Computed values

Formula, Space group, System, Functional, Remark, Result
YMn3Al2Ga2O12, C2/m, -, DD-RSH-CAM, not the ground state, largest spin moment on one atom 3.645 μB
Ag4Cu, P4/nmm, "(001) face, film thickness 19.1 Å", DFT (r2SCAN), -, mean distance to the nearest neighbour 2.751 Å; distance between the film's outermost nuclei 17.06 Å; shortest distance between two atoms 2.647 Å